Al<sub>2</sub>GaMn<sub>2</sub>Pb (#99) | PW91 | net spin moment 0.71 μB/atom
C<sub>2</sub>Cd<sub>2</sub>Ni<sub>5</sub>V (#127) | GGA-PBE | net spin moment 0.04 μB/atom
cubic Laves phase Co<sub>2</sub>Ti | GGA-PBE (remark: doubtful) | net spin moment 0.33 μB/atom
Cr4MnSi3 (I4/mcm) | GGA-PBE | net spin moment 0.78 μB/atom
B<sub>2</sub>Co<sub>2</sub>FeNi (#42), -1% biaxial strain in the (100) plane | WC | net spin moment 0.68 μB/atom
gadolinium oxyselenide (#164), -2.4% uniaxial strain along [0001] | GGA-PBE | net spin moment 2.80 μB/atom
O<sub>4</sub>TaTi (#65) | revPBE | net spin moment 0.13 μB/atom
Cr<sub>2</sub>MnNi<sub>2</sub>Pt<sub>3</sub> (#65) | LDA (VWN) (remark: not the ground state) | net spin moment 0.93 μB/atom
Fe<sub>6</sub>GaSn (#187), at 7.5 GPa | GGA-PBE | net spin moment 1.62 μB/atom
La<sub>3</sub>O<sub>10</sub>Re<sub>2</sub> (#12) | GGA-PBE | net spin moment 0.05 μB/atom
CoCrGe2 (P21), -2% uniaxial strain along [001] | vdW-DF2 | net spin moment 0.25 μB/atom
CoGa2O4 (Fd-3m), +2% uniaxial strain along [110] | GGA-PBE | net spin moment 0.00 μB/atom